Simulation summary

Calculations on SnHgLi₂Te₄ (space group I4̄2m) with r2SCAN+rVV10 yield a calculated bandgap of 0.86 eV.
With HSE06, we obtain for Al₄Zn₄Mg₃Cu₅LiSe₁₆ (space group P1) a calculated bandgap of 2.07 eV.
Calculations on Nb6Si5 (space group Ibam) with r2SCAN yield a calculated bandgap of 0.00 eV.
With r2SCAN+rVV10, we obtain for AlSr₂O₃I (space group P4/nmm) a calculated bandgap of 3.41 eV.
Calculations on Zn4Fe2Al3Ta3N12 (space group Pc) with r2SCAN yield a calculated bandgap of 0.64 eV.
Calculations on K₂SnCl₄·H₂O (space group Pnma) with r2SCAN+rVV10 yield a calculated bandgap of 3.99 eV.
Calculations on Sn₃Al₂Ga₈Mg₃P₁₆ (space group P4̄2c) with HSE06 yield a calculated bandgap of 2.19 eV.
Calculations on La₄O₁₀ (space group C2/m) with HSE06 yield a calculated bandgap of 2.15 eV.
Calculations on CuSi₄P₃ (space group Cm) with DD-r2SCANH with spin-orbit coupling yield a calculated bandgap of 0.71 eV.
With r2SCAN, we obtain for Os₅Ti₄Ge (space group P4/m) a calculated bandgap of 0.00 eV.
With HSE06, we obtain for CaMo3S4 (space group P-1) a calculated bandgap of 1.92 eV.
Calculations on W₂MgRb₄O₆F₆ (space group R3̄m) with HSE06 yield a calculated bandgap of 5.52 eV.